At the r2SCAN with semicore states level, an O atom (bonded to 2 In and 1 Zn at 1.95 to 2.13 Å) in low-density amorphous InGaZnO4 (5.24 g/cm³) (quenched structure 8, no defects) (remark: such values missed their lab check; a learned potential made the glass) shows a ¹⁷O C_Q of 4.96 MHz.

At the B2GP-PLYP-D3(BJ)//ωB97X-D3(BJ) level, the gas-phase dissociative ionization e⁻ + SbBr2(NH2) → SbBr2⁺ + NH2 + 2 e⁻ (remark: not checked against measurements) shows a thermochemical threshold E_th(0 K) of 10.81 eV.

According to harmonic transition-state theory on optB88-vdW//rev-vdW-DF2, the reaction Mo(NH)(OH)* → Mo(OH)N* + H* on Mo/N-terminated β-Mo2N(001) (remark: the same calculation in rev-vdW-DF2 missed its lab check on barriers) has a log₁₀ of the forward rate constant k_f (s⁻¹) at 200 °C of 1.2, a log₁₀ of the forward rate constant k_f (s⁻¹) at 300 °C of 3.3, a log₁₀ of the forward rate constant k_f (s⁻¹) at 400 °C of 4.8 and a log10 of the reverse rate coefficient in s⁻¹ per surface site at 300 °C, for unit coverages of the reacting species of 3.8.

At the RPBE ΔSCF on r2SCAN+rVV10 geometries level, a C atom (bonded to O and 2 C, and to Ru of the surface) of intact adsorbed acetone on pristine RuAl(110) (surface coverage 1.00 nm⁻²) (remark: its lab check passed, but had no case like this) shows a C 1s core-level binding energy relative to E_F (calibrated against one experimental peak) of 285.36 eV.